| compound | symmetry | system | functional | calculated widest gap in the density of states around E<sub>F</sub> [eV] | calculated occupied-unoccupied gap [eV] |
|---|---|---|---|---|---|
| rhombohedral ordered ZnGa<sub>0.5</sub>Al<sub>1.5</sub>O<sub>4</sub> | R-3m, #166 | neutral Zn vacancy, 28-atom host supercell | DFT-PBEsol | 3.427 | 0.000 |
| tetragonal ordered Cd<sub>0.25</sub>Hg<sub>0.75</sub>Se | P-42m, #111 | neutral native Cd interstitial, (001)-oriented, in-plane biaxial strain of -0.5%, supercell size 32 atoms | DFT-r2SCAN | 0.401 | 0.401 |